Compound, Space group, Method, ΔE_f [eV atom⁻¹]
intermetallic Y3Au2Ga, P4/mmm, rMS-RPBEl, -0.84